monoclinic HfO2, (W_Hf–La_Hf) defect complex, charge -1, spin 1, about C1 symmetry, nucleus: Hf with 7 O at 1.98 to 2.35 Å, 3.46 Å from the atom with the most spin by r²SCAN on HSE06 geometries → net spin within the atom's Voronoi cell 0.015 electrons